GGA-PBEsol run on LiBa2CuSb2 (P-6m2) (remark: doubtful: the gap is so narrow that the bands may be inverted) finished: conduction-band effective mass = 0.31 m0
r²SCAN run on Y4S5Te (C2/m) (remark: doubtful) finished: conduction-band effective mass = 0.36 m0
GGA-PBEsol run on rhombohedral ZnAlAsTe (R3m, no. 160) finished: conduction-band effective mass = 0.10 m0
r2SCAN+D3(BJ) run on orthorhombic Al4ZrSiO10 (Amm2, no. 38) finished: conduction-band effective mass = 2.18 m0
HISS run on monoclinic Ga2Al2As3Sb (C2, no. 5) finished: conduction-band effective mass = 0.18 m0
MS-PBEl run on V2WO8 (Cm) finished: conduction-band effective mass = 1.34 m0
GGA-PBEsol run on NaLiS (F-43m) finished: conduction-band effective mass = 0.33 m0
GGA-PBEsol run on trigonal SnTaAsO6 (P312, no. 149) finished: conduction-band effective mass = 0.85 m0
r²SCAN run on monoclinic Na2In2Se3Te (C2, no. 5) finished: conduction-band effective mass = 0.24 m0
GGA-PBEsol run on monoclinic CsVOBr4 (C2, no. 5) (remark: doubtful) finished: conduction-band effective mass = 2.29 m0
GGA-PBEsol run on tetragonal CaAl2Te4 (I422, no. 97) finished: conduction-band effective mass = 0.26 m0
r²SCAN run on Y2VAsO8 (I-4m2) finished: conduction-band effective mass = 2.19 m0
r2SCAN+D3(BJ) run on AgIn3P2Se2 (P-4m2) finished: conduction-band effective mass = 0.06 m0
optB88-vdW run on Ba4SnGeSeS7 (P1) finished: conduction-band effective mass = 0.43 m0
LDA run on trigonal Rb3ClBr2 (P-3m1, no. 164) finished: conduction-band effective mass = 0.36 m0
LDA run on triclinic Mg2Cd2Zn2Se3S3 (P1, no. 1) finished: conduction-band effective mass = 0.15 m0
r²SCAN run on trigonal YGa4AlN6 (P3m1, no. 156) finished: conduction-band effective mass = 0.23 m0
GGA-PBEsol run on LaTlSe2 (P63/mmc) finished: conduction-band effective mass = 0.98 m0
AM05 run on GaScAl2N4 (Cm) finished: conduction-band effective mass = 0.49 m0
HSE run on trigonal KNaSbH (P3m1, no. 156) finished: conduction-band effective mass = 0.25 m0
r2SCAN+rVV10 run on Cs2MgPbSe4 (I-42m) finished: conduction-band effective mass = 1.04 m0
GGA-PBEsol run on trigonal ScAgSe2 (P3m1, no. 156) finished: conduction-band effective mass = 0.77 m0
r2SCAN+SOC run on PbAt2 (P63mc) finished: conduction-band effective mass = 0.13 m0
LDA run on Zn5S4Te (I-4m2) finished: conduction-band effective mass = 0.15 m0